1. ordered In0.5Ga0.5S [#160], atomically thin sheet, 2-layer: SevenNet-0+D3(BJ) (machine-learned potential) cleaving energy 0.29 J m-2
2. Ba2LaSbO6 [#148], F at the O position, site fraction 1/24: PBE (remark: doubtful: a label or description may not fit the structure that was computed) average distance from the impurity site to its closest neighbour 2.359 Å
3. TiMoSi2 [#31], (100) face, thickness t = 7.9 Å: PBEsol electron work function 4.36 eV
4. B2Te5 [#87], neutral vacancy on the B sublattice, tellurium-rich, 28 atoms/cell: PET-MAD-S 1.6+D3(BJ) (machine-learned potential) formation energy 1.05 eV